compound  symmetry  system  functional  remark  energy of formation [eV]
Zr₂Ta₂WC₅  Cm  neutral Va_C (site 3 of 5), 30-atom cell, from the pure elements  vdW-DF2  doubtful: it includes the strain energy of another functional's geometry  0.97